Computed values

Calculations on the band of the bend of SiH bonded to three Si (2 modes per cell) at the reacting site before the step Si-H* + Hf(NEtMe)4 → Si-NEtMe* + HfH(NEtMe)3 on H-terminated Si(100)-(2×1) (one H per dimer atom) (1.2 nm² cell) with DFT-PBEsol yield an intensity-weighted mean harmonic frequency of 582 cm^-1.